First-principles data

HISS gives Co₂Al₂Si (cobalt aluminum silicide) (space group P-3m1) (+2% uniaxial strain parallel to [0001]) a volume of 12.4 Å^3/atom.

WC predicts that ordered Cd₀.₅Zn₀.₅SnAs₂ (space group I-4) has a volume of 26.4 Å^3/atom.